Calculated properties

According to PET-OMAD-S (machine-learned potential), Hg$_{3}$STe$_{2}$ (P3m1, No. 156) (uniaxially strained by +1.5% along [0001]) has a volume of 31.6 Å³/atom.